DFT results

We ran r2SCAN on CrNiRh6 in P4/mmm and found that its optical reflectivity R at 450 nm is 72 %, its optical reflectivity R at 550 nm is 74 %, its optical reflectivity R at 633 nm is 77 % and its optical reflectivity R at 650 nm is 77 %. We ran r2SCAN on MgIr4Sn6 in I-42m and found that its optical reflectivity R at 450 nm is 46 %, its optical reflectivity R at 550 nm is 42 %, its optical reflectivity R at 633 nm is 40 % and its optical reflectivity R at 650 nm is 40 %. We ran r2SCAN on TiPdZn in P-3m1 and found that its optical reflectivity R at 450 nm is 44 %, its optical reflectivity R at 550 nm is 56 %, its optical reflectivity R at 633 nm is 58 % and its optical reflectivity R at 650 nm is 58 %. When ScRhSn2 in Cmcm is calculated with r2SCAN, the optical reflectivity R at 450 nm is 48 %, the optical reflectivity R at 550 nm is 47 %, the optical reflectivity R at 633 nm is 50 % and the optical reflectivity R at 650 nm is 51 %. We ran r2SCAN on Zr2NiAl5 in Pbam and found that its optical reflectivity R at 450 nm is 49 %, its optical reflectivity R at 550 nm is 50 %, its optical reflectivity R at 633 nm is 51 % and its optical reflectivity R at 650 nm is 51 %. When Cu3Ag in P21/m is calculated with r2SCAN, the optical reflectivity R at 450 nm is 56 %, the optical reflectivity R at 550 nm is 67 %, the optical reflectivity R at 633 nm is 76 % and the optical reflectivity R at 650 nm is 79 %. We ran r2SCAN on Zr6Zn23B in Fm-3m and found that its optical reflectivity R at 450 nm is 51 %, its optical reflectivity R at 550 nm is 56 %, its optical reflectivity R at 633 nm is 57 % and its optical reflectivity R at 650 nm is 57 %. When Y2AuSi in P21/m is calculated with r2SCAN, the optical reflectivity R at 450 nm is 43 %, the optical reflectivity R at 550 nm is 48 %, the optical reflectivity R at 633 nm is 49 % and the optical reflectivity R at 650 nm is 48 %. When Ti2CoPd in P4/mmm is calculated with r2SCAN, the optical reflectivity R at 450 nm is 48 %, the optical reflectivity R at 550 nm is 41 %, the optical reflectivity R at 633 nm is 39 % and the optical reflectivity R at 650 nm is 40 %. We ran r2SCAN on LaCuGa in C2/m and found that its optical reflectivity R at 450 nm is 55 %, its optical reflectivity R at 550 nm is 54 %, its optical reflectivity R at 633 nm is 53 % and its optical reflectivity R at 650 nm is 52 %. We ran r²SCAN+rVV10 on BaSr2Zn2Ge2 in R-3m and found that its optical reflectivity R at 450 nm is 43 %, its optical reflectivity R at 550 nm is 46 %, its optical reflectivity R at 633 nm is 45 % and its optical reflectivity R at 650 nm is 45 %. We ran r²SCAN+rVV10 on K2TlTeS in P21/m and found that its optical reflectivity R at 450 nm is 21 %, its optical reflectivity R at 550 nm is 19 %, its optical reflectivity R at 633 nm is 16 % and its optical reflectivity R at 650 nm is 17 %. We ran r2SCAN on ScZrAl2 in Pmma and found that its optical reflectivity R at 450 nm is 50 %, its optical reflectivity R at 550 nm is 53 %, its optical reflectivity R at 633 nm is 55 % and its optical reflectivity R at 650 nm is 55 %. When Ta3PdAg in I4mm is calculated with r2SCAN, the optical reflectivity R at 450 nm is 52 %, the optical reflectivity R at 550 nm is 56 %, the optical reflectivity R at 633 nm is 55 % and the optical reflectivity R at 650 nm is 56 %. When Hf2CuZn in Fm-3m is calculated with r2SCAN, the optical reflectivity R at 450 nm is 47 %, the optical reflectivity R at 550 nm is 50 %, the optical reflectivity R at 633 nm is 50 % and the optical reflectivity R at 650 nm is 50 %. We ran r2SCAN on LiIr3 in Imm2 and found that its optical reflectivity R at 450 nm is 68 %, its optical reflectivity R at 550 nm is 64 %, its optical reflectivity R at 633 nm is 66 % and its optical reflectivity R at 650 nm is 66 %. We ran r2SCAN on Mg2CuGe in P21/m and found that its optical reflectivity R at 450 nm is 58 %, its optical reflectivity R at 550 nm is 57 %, its optical reflectivity R at 633 nm is 55 % and its optical reflectivity R at 650 nm is 54 %. When Zr2GaSb3 in P-4m2 is calculated with r2SCAN, the optical reflectivity R at 450 nm is 50 %, the optical reflectivity R at 550 nm is 45 %, the optical reflectivity R at 633 nm is 44 % and the optical reflectivity R at 650 nm is 44 %. We ran r2SCAN on ScTi3Ru4 in Pmmm and found that its optical reflectivity R at 450 nm is 59 %, its optical reflectivity R at 550 nm is 58 %, its optical reflectivity R at 633 nm is 59 % and its optical reflectivity R at 650 nm is 59 %. When LaIr2SnP in P4/nmm is calculated with r2SCAN, the optical reflectivity R at 450 nm is 43 %, the optical reflectivity R at 550 nm is 50 %, the optical reflectivity R at 633 nm is 46 % and the optical reflectivity R at 650 nm is 46 %. We ran r²SCAN+U on CoO2 (cobalt(IV) oxide) in Pbcn and found that its optical reflectivity R at 450 nm is 31 %, its optical reflectivity R at 550 nm is 29 %, its optical reflectivity R at 633 nm is 35 % and its optical reflectivity R at 650 nm is 36 %. When Hf2TiAgN in P4/mmm is calculated with r2SCAN, the optical reflectivity R at 450 nm is 49 %, the optical reflectivity R at 550 nm is 50 %, the optical reflectivity R at 633 nm is 50 % and the optical reflectivity R at 650 nm is 50 %. We ran r2SCAN on BaYAuSi3 in Fmmm and found that its optical reflectivity R at 450 nm is 44 %, its optical reflectivity R at 550 nm is 47 %, its optical reflectivity R at 633 nm is 47 % and its optical reflectivity R at 650 nm is 46 %. We ran r2SCAN on Y2AuGe2 in P4/mbm and found that its optical reflectivity R at 450 nm is 46 %, its optical reflectivity R at 550 nm is 50 %, its optical reflectivity R at 633 nm is 50 % and its optical reflectivity R at 650 nm is 49 %.